DFT results

formula & space group & system & theory & remark & result \\
\hline
Ni3AgAl2 & P4/mmm & - & DFT (PBEsol) & - & B0 166 GPa \\
GeNi3Se4 & I-42m & (100) surface plane, 8.1 Å film & vdW-DF-cx & - & E_vac − EF 4.77 eV \\
Ni2PPd & Cmcm & (001) surface plane, 13.0 Å film & DFT (r2SCAN) & - & γ_surf 2.04 J/m2 \\
AlNaSe2 & I-42d & - & B1WC & - & calculated largest energy gap near the Fermi level 3.689 eV; calculated E_LUMO − E_HOMO 3.689 eV \\
AgAu2Ba6Pd & R3 & neutral Pd-on-Au antisite defect (Pd_Au) (7-fold site), 30-atom cell, from the pure elements & vdW-DF2 & doubtful: it includes the strain energy of another functional's geometry & ΔEf -0.01 eV \\
Al2FeSc & P4/mmm & - & rMS-RPBEl & - & mean density of states in a window of roughly ±0.2 eV centred on EF 0.487 states/eV per atom; avg. Fermi velocity vF 3.839 10⁵ m/s; spin polarization P close to the Fermi level 2.00 %; maximum local spin moment 2.111 Bohr magnetons \\
GeSi & R3m & neutral Si-on-Ge antisite defect (Si_Ge) (site 4 of 8), 48-atom cell, Si-rich & PET-MAD-S 1.6 (machine-learned potential) & - & ΔEf -0.01 eV \\
MoTa2W & Fm-3m & Mn dopant on a Mo site (Mn_Mo), 1 in 8 & MACE-MPA-0 (machine-learned potential) & - & energy of substitution -0.08 eV \\
NaAg3ZrSe3S & R3m & - & DFT (PBEsol) & - & atomic volume 26.0 A^3/atom \\
AgInS2 & Pna21 & - & hybrid DFT (HSE06) & - & formation energy -0.56 eV per atom \\
BaSrZnBi2 & Cmc21 & - & DFT (r2SCAN) & - & lattice parameter along the a axis 4.856 angstrom; unit-cell edge length b 18.53 angstrom; unit cell dimension c 7.958 angstrom; calculated density 6.568 g/cc; mean distance to the closest neighbouring atom 3.104 angstrom; average nearest-neighbor distance around Zn (CN = 6) 3.064 angstrom \\
Ge2Ni2PdRh & P4mm & neutral Ge vacancy (V_Ge) (next to 4 Ni, 1 Pd and 4 Rh), 24-atom cell, from the pure elements & DFT (PBEsol) & - & ΔEf 3.84 eV \\
TaV2Si6 & C222 & (001) surface, 12.8 Å film & DFT (LDA) & doubtful: it includes the strain energy of another functional's geometry & γ_surf 2.61 J/m2 \\
PbFCl-type CaHCl & P4/nmm & neutral Cl vacancy, 48-atom cell, from the pure elements & DFT (r2SCAN) & - & ΔEf 4.67 eV \\
MgPb4Se5 & C2/m & (110) surface plane, 12.0 Å film & WC & doubtful: it includes the strain energy of another functional's geometry & γ_surf 0.52 J/m2 \\
cubic BaFeO3 & Pm-3m & Ta substituting for Ba, 1 in 8 & r2SCAN-L & doubtful: it includes the strain energy of another functional's geometry & energy of substitution 0.43 eV \\
Ba2Pt4Ga3Sb & C222 & neutral Ga-on-Ba antisite, 30-atom cell & DFT (PBEsol) & - & mean density of states in a window of roughly ±0.4 eV centred on EF 0.465 states/eV per atom \\
LiNb2O4 & Pnnm & - & DFT (r2SCAN) & - & mean density of states in a window of roughly ±0.4 eV centred on EF 0.492 states/eV per atom \\
CoPt2 & I4/mmm & (110) surface plane, 9.6 Å film & DFT (PBEsol) & - & E_vac − EF 5.40 eV \\
AgBiCl6Cs & C2 & (100) surface plane, 10.7 Å film & DFT (r2SCAN) & doubtful: the average over energy may be far from the value at the Fermi level itself, and can even change the other way & mean density of states in a window of roughly ±0.2 eV centred on EF 0.431 states/eV per atom \\
B2GaTa5 & Fmmm & neutral Ga-on-Ta antisite defect (Ga_Ta) (3-fold site), 32-atom cell & hybrid DFT (HSE06) & - & mean density of states in a window of roughly ±0.4 eV centred on EF 0.352 states/eV per atom \\
PtNi2Cu3 & Cm & (010) surface, 3.9 Å film & vdW-DF-C09 & - & E_vac − EF 4.53 eV \\
Cu2GeTe4Zn & I-4 & Cr dopant on a Ge site (Cr_Ge), 1 in 4 & hybrid DFT (HSE06) & doubtful: the moment doesn't fit the electron count, so bands are partly filled on this k-mesh & calculated E_LUMO − E_HOMO 0.000 eV; total magnetic moment per cell 2.75 Bohr magnetons; maximum local spin moment 3.506 Bohr magnetons \\
AuMgPdPt & Pmmm & neutral Au vacancy (V_Au), 32-atom cell & rev-vdW-DF2 & - & mean density of states in a window of roughly ±0.4 eV centred on EF 0.608 states/eV per atom \\